With DFT-HSE06, we obtain for trigonal Mg2Zn4S5Te (space group P3) an electron band mass of 0.20 m₀. Calculations on rhombohedral CdNiC2O6 (space group R-3) with DFT-r2SCAN (remark: doubtful) yield an electron band mass of 6.62 m₀. With DFT-r2SCAN, we obtain for Sc4Te3SeS3 (space group C2) an electron band mass of 0.34 m₀. Calculations on trigonal MgBeZn4S6 (magnesium beryllium zinc sulfide) (space group P3m1) with MS0 yield an electron band mass of 0.24 m₀. With MVS, we obtain for GaAl2SbAs2 (space group Imm2) an electron band mass of 0.35 m₀. With DFT-HSE06, we obtain for AgAuCuSbS4 (space group P222) an electron band mass of 0.30 m₀. Calculations on rhombohedral LuRhH6 (lutetium rhodium hydride) (space group R-3m) with DFT (LDA) yield an electron band mass of 0.50 m₀. With DFT-HSE06, we obtain for SnFe2I6 (space group C2/m) an electron band mass of 2.68 m₀.